With r²SCAN, we obtain for a Se atom occupying a Ge lattice site in chalcopyrite CdGeAs2 (12.5% Se substitution) a unit-cell edge length a of 6.005 Å, a unit-cell edge length c of 11.42 Å, a ⟨d⟩ from the doped site to its 4 NNs of 2.631 Å and a per-atom volume change ΔV/V_0 of 1.744 %.